Computed values

Compound  Space group  System  Method  Remark  Mean outward relaxation of the nearest neighbours around the defect [Å]  Largest atomic shift in the host crystal [Å]
rhombohedral perovskite LaGaO₃  -  neutral gallium vacancy, 30-atom cell  DFT (PBEsol)  -  0.048  0.231
ordered Ga₀.₂₅Al₀.₇₅As  P1  neutral aluminum vacancy (site 3 of 3), 32-atom cell  DFT (PBEsol)  -  -0.254  0.276
FeSi-type RuSi  P2₁3  neutral silicon vacancy, 32-atom cell  DFT (PBEsol)  -  -0.040  0.103
B₂O₃-I  -  neutral oxygen vacancy (site 1 of 2), 45-atom cell  DFT (PBEsol)  -  -0.291  0.492
zinc-blende InP  -  neutral phosphorus vacancy, 32-atom cell  DFT (PBEsol)  -  -0.253  0.253
In2NS  R-3m  neutral N vacancy, 28-atom cell  DFT (PBE)  -  -0.054  0.207
ordered W₀.₅Mo₀.₅Se₁.₅Te₀.₅  P3m1  neutral selenium-on-tungsten antisite defect (next to 6 Se), 36-atom cell  PBE+D3(BJ)  -  0.131  0.199
ordered WS₁.₅Se₀.₅  P3m1  neutral selenium vacancy, 24-atom cell  PBE+D3(BJ)  -  -0.065  0.082
In₂GaPAs₂  P1  neutral gallium vacancy (next to 4 As), 24-atom cell  DFT (PBE)  -  -0.160  0.429
Ge₂Si₃C₃Sn₂  Cm  neutral silicon vacancy (site 3 of 3), 30-atom cell  DFT (PBEsol)  -  -0.427  0.439
NaFeAs  P4/nmm  neutral sodium vacancy, 24-atom cell  DFT (PBE)  doubtful  -0.013  0.098
SnSi₂Ge₃  Imm2  neutral germanium vacancy (next to 2 Ge and 2 Sn), 30-atom cell  DFT (PBE)  -  -0.374  0.504
LiCuO  C2/m  neutral copper-on-lithium antisite defect (5-fold site), 24-atom cell  DFT (PBE)  -  0.043  0.206
Fe₃Sn  P6₃/mmc  neutral iron vacancy, 24-atom cell  DFT (PBEsol)  -  -0.015  0.137
FePtNi₆  Fm-3m  neutral platinum vacancy, 32-atom cell  r2SCAN meta-GGA  -  -0.045  0.045
PbCdSSe  R3m  neutral sulfur vacancy, 28-atom cell  r2SCAN+rVV10  -  -0.012  0.200
theta-Al2Cu  I4/mcm  neutral Cu vacancy, 24-atom cell  DFT (PBEsol)  -  -0.052  0.080
CSi7  P1  neutral Si vacancy (site 6 of 7), under -0.75% of biaxial strain in the (001) plane (on the ordered crystal's own axes), 32-atom cell  DFT (PBEsol)  -  0.108  0.577
SnSSe  P6₃mc  neutral selenium vacancy, under +1.6% of biaxial strain in the (0001) plane (on the ordered crystal's own axes), 24-atom cell  PBE+D3(BJ)  -  0.016  0.638
ZnGeN₂  R3m  neutral germanium vacancy, under -0.8% of biaxial strain in the (0001) plane (on the ordered crystal's own axes), 28-atom cell  DFT (PBEsol)  -  0.260  0.404
AlTaO4  I41md  neutral O vacancy (next to 2 Al and 1 Ta), 36-atom cell  DFT (PBE)  -  0.238  0.263
Li₂AgAl  F-43m  neutral lithium vacancy (next to 4 Ag and 4 Li), 32-atom cell  r2SCAN meta-GGA  -  -0.123  0.228
Ti2Ta2NbVC6  Amm2  neutral C vacancy (site 2 of 6), 24-atom cell  r2SCAN meta-GGA  -  0.109  0.155
rock-salt AlAs  Fm-3m  neutral arsenic vacancy, 54-atom cell  r2SCAN meta-GGA  -  0.234  0.234